When manganese incorporated on the gallium sublattice in IGZO (P2/m, No. 10) (Ga and Zn ordered in rows, charge +2, spin 1, about Cs symmetry, nucleus: In with 6 O at 2.15 to 2.34 Å, 3.61 Å from the atom with the most spin) is calculated with DD-PBE0 on HSE06 geometries, the ¹¹⁵In nuclear quadrupole coupling constant is 235 MHz and the spin-up minus spin-down electron count in the atom's Voronoi cell is 0.003 electrons. When an O atom (bonded to 2 In and 2 Zn; 2.56 Å from the defect) at interstitial H (charge -1; as H on metal; nearest metals Zn at 1.7 Å, Zn at 1.8 Å, In at 2.1 Å, In at 3.1 Å and In at 3.3 Å) in amorphous In-Ga-Zn-O (In:Ga:Zn = 2:1:1) is calculated with HSE06 on r2SCAN geometries (remark: such values missed their lab check; a learned potential made the glass; usually not the lowest form at this charge), the C_Q (e²qQ/h) of ¹⁷O is -3.72 MHz.